Simulation summary

PBEsol predicts that Mg6ZnO7 (magnesium zinc oxide) (I4/mmm, no. 139) ((110) biaxial strain, ε = +0.8%) has a volume of 9.5 Å3/atom. HSE06 gives In4NAs2P (R3m, no. 160) a volume of 24.3 Å3/atom.